crystal	system	method	remark	binding energy Eb of the cobalt 2p3/2 level with respect to the Fermi energy after calibration to one experimental line [eV]
adsorbate-free Co (0001) facet	surface Co atom (bonded to H and 9 Co; level with the adsorbate-free surface's top heavy atom; one of 2 alike) beside reacted SiHMe3 (split into C3H9Si (on Co) and H (on Co)), adsorbed at an areal density of 1.19/nm²	RPBE ΔSCF on r2SCAN+rVV10 geometries	its lab check passed, but had no case like this; its calibration, in a metal, may not carry over; other products may be lower; about the mean of a spin-split line	778.15